a single Ti adatom on bare ZrN(100) by rev-vdW-DF2 (remark: the same calculation in r2SCAN+rVV10 missed its lab check on metal adatoms; the program warned about an electronic state) => adatom adsorption energy E_ads (gas-phase atom as zero, negative if bound) -3.547 eV
Sb monomer on Ta(100) by r2SCAN+rVV10 (remark: not checked against measurements) => adatom adsorption energy E_ads (gas-phase atom as zero, negative if bound) -5.792 eV
single Ti adatom on θ-TaN(0001) carrying a complete NH layer on the next N sites by r2SCAN+rVV10 (remark: this method missed its lab check on metal adatoms; it has partly or wholly broken a bond of the surface; the program warned about an electronic state; the slab's magnetism may be an artefact; an idealized termination) => adatom adsorption energy E_ads (gas-phase atom as zero, negative if bound) -6.566 eV
single molybdenum adatom on the (111) surface of iridium with quarter-monolayer sulfur coverage by r2SCAN+rVV10 (remark: this method missed its lab check on metal adatoms; the adatom is metastable, as it's lower once it enters or rearranges the surface; the added element's arrangement is assumed) => adatom adsorption energy E_ads (gas-phase atom as zero, negative if bound) -4.540 eV
a single Ag adatom on monolayer h-BN under 1.5% of biaxial tension by HSE06+D3(BJ)//r2SCAN+rVV10 (remark: the same calculation in r2SCAN+rVV10 missed its lab check on metal adatoms) => adatom adsorption energy E_ads (gas-phase atom as zero, negative if bound) -0.231 eV
a single Ir adatom on Ag(111) under 1.5% of biaxial compression by DFT (PBEsol) (remark: the same calculation in r2SCAN+rVV10 missed its lab check on metal adatoms; functionals disagree on its spin) => adatom adsorption energy E_ads (gas-phase atom as zero, negative if bound) -3.869 eV
a single Al adatom on W(110) under 3% of biaxial tension by RPBE (remark: the same calculation in r2SCAN+rVV10 missed its lab check on metal adatoms) => adatom adsorption energy E_ads (gas-phase atom as zero, negative if bound) -3.789 eV
Pd monomer on Zn(0001) by r2SCAN+rVV10 (remark: this method missed its lab check on metal adatoms) => adatom adsorption energy E_ads (gas-phase atom as zero, negative if bound) -3.428 eV
isolated Mg atom on TiN(111) precovered with 1 ML of NH at the next-layer N positions by RPBE (remark: the same calculation in r2SCAN+rVV10 missed its lab check on metal adatoms; an idealized termination) => adatom adsorption energy E_ads (gas-phase atom as zero, negative if bound) -0.880 eV
a single Co adatom on Mo(110) with Cu in a quarter of its top layer by r2SCAN+rVV10 (remark: this method missed its lab check on metal adatoms; functionals disagree on its spin; the added element's arrangement is assumed) => adatom adsorption energy E_ads (gas-phase atom as zero, negative if bound) -4.204 eV
a single In adatom on Ru(10-10) by r2SCAN+rVV10 (remark: this method missed its lab check on metal adatoms; the slab's magnetism may be an artefact) => adatom adsorption energy E_ads (gas-phase atom as zero, negative if bound) -4.062 eV
single O adatom on bare CoSi2(111), ending in a Si-Co-Si trilayer by RPBE (remark: not checked against measurements) => adatom adsorption energy E_ads (gas-phase atom as zero, negative if bound) -5.054 eV
Ag/1T-HfSe2 monolayer (single adatom) by rev-vdW-DF2 (remark: the same calculation in r2SCAN+rVV10 missed its lab check on metal adatoms) => adatom adsorption energy E_ads (gas-phase atom as zero, negative if bound) -1.354 eV
isolated Mn_ad on Cu(110) (biaxial tension, ε = 3%) by r2SCAN+rVV10 (remark: this method missed its lab check on metal adatoms; the adatom is metastable, as it's lower once it enters or rearranges the surface) => adatom adsorption energy E_ads (gas-phase atom as zero, negative if bound) -3.191 eV
a single Au adatom on Al(111) under 1.5% of biaxial tension by r2SCAN+rVV10 (remark: this method missed its lab check on metal adatoms) => adatom adsorption energy E_ads (gas-phase atom as zero, negative if bound) -3.768 eV
F monomer on Nb(100) by DFT (PBEsol) (remark: not checked against measurements) => adatom adsorption energy E_ads (gas-phase atom as zero, negative if bound) -6.165 eV
isolated Ni_ad on Ti(0001) (biaxial tension, ε = 1.5%) by RPBE (remark: the same calculation in r2SCAN+rVV10 missed its lab check on metal adatoms; the adatom is metastable, as it's lower once it enters or rearranges the surface) => adatom adsorption energy E_ads (gas-phase atom as zero, negative if bound) -4.358 eV
a single Ga adatom on monolayer WS2 by r2SCAN+rVV10 (remark: this method missed its lab check on metal adatoms) => adatom adsorption energy E_ads (gas-phase atom as zero, negative if bound) -0.987 eV
isolated Al atom adsorbed on the bare (101) facet of anatase TiO2 by rev-vdW-DF2 (remark: the same calculation in r2SCAN+rVV10 missed its lab check on metal adatoms; the adatom is metastable, as it's lower once it enters or rearranges the surface; it lies within the top layers, so is no ordinary adatom) => adatom adsorption energy E_ads (gas-phase atom as zero, negative if bound) -4.276 eV
Ir monomer on Os(0001) by r2SCAN+rVV10 (remark: this method missed its lab check on metal adatoms) => adatom adsorption energy E_ads (gas-phase atom as zero, negative if bound) -6.550 eV
Co monomer on Au(100) by RPBE (remark: the same calculation in r2SCAN+rVV10 missed its lab check on metal adatoms) => adatom adsorption energy E_ads (gas-phase atom as zero, negative if bound) -2.918 eV
Re monomer on Fe(100) by RPBE (remark: the same calculation in r2SCAN+rVV10 missed its lab check on metal adatoms) => adatom adsorption energy E_ads (gas-phase atom as zero, negative if bound) -4.724 eV
a single Ag adatom on Rh(100) by DFT (PBEsol) (remark: the same calculation in r2SCAN+rVV10 missed its lab check on metal adatoms) => adatom adsorption energy E_ads (gas-phase atom as zero, negative if bound) -3.153 eV
Au/1T-HfS2 monolayer (single adatom) by rev-vdW-DF2 (remark: the same calculation in r2SCAN+rVV10 missed its lab check on metal adatoms) => adatom adsorption energy E_ads (gas-phase atom as zero, negative if bound) -1.218 eV